First-principles data

We ran r²SCAN on melilite-type Be$_{2}$Ho$_{2}$SiO$_{7}$ (at 600 K) and found that its lattice component of thermal conductivity (κ$_{l}$) is 3.9 W/m·K, its isotopically pure lattice thermal conductivity is 3.9 W/m·K, its phonon thermal conductivity for a grain size of 100 nm is 2.8 W/m·K, its lattice thermal diffusivity α$_{L}$ is 1.1 mm²/s, its C$_{V}$ is 3.49 MJ/(m³ K) and its specific-heat-weighted anharmonic phonon linewidth in percent of frequency is 3.6. When Ruddlesden-Popper Al$_{2}$La$_{2}$SrO$_{7}$ (at 300 K) is calculated with r²SCAN, the lattice component of thermal conductivity (κ$_{l}$) is 8.4 W/m·K, the isotopically pure lattice thermal conductivity is 8.4 W/m·K, the phonon thermal conductivity for a grain size of 100 nm is 6.0 W/m·K, the lattice thermal diffusivity α$_{L}$ is 3.2 mm²/s, the C$_{V}$ is 2.67 MJ/(m³ K) and the specific-heat-weighted anharmonic phonon linewidth in percent of frequency is 2.2.